{"formula": "isolated slab with 8 metal-atom layers built from bulk ferroelectric Pca21 HfO2 in the (101) orientation", "case": "polarization along c, H2O adsorbed on both sides, 3 per side per 36 Å² surface cell", "xc": "r²SCAN+rVV10", "remark": "not checked against measurements; it may have no barrier to the lower form; only metastable", "effective coordination number in cation layer 7 (counted from the polarization's positive face)": 6.7, "effective coordination number in cation layer 8 (counted from the polarization's positive face)": 6.5}
{"formula": "isolated slab with 8 metal-atom layers built from bulk ferroelectric Pca21 Hf0.5Zr0.5O2 in the (011) orientation", "case": "polarization along c, alternating Hf and Zr planes, 2 O per 37 Å² cell on each surface replaced by 2 F each", "xc": "r²SCAN+rVV10", "remark": "not checked against measurements", "effective coordination number in cation layer 7 (counted from the polarization's positive face)": 6.6, "effective coordination number in cation layer 8 (counted from the polarization's positive face)": 5.6}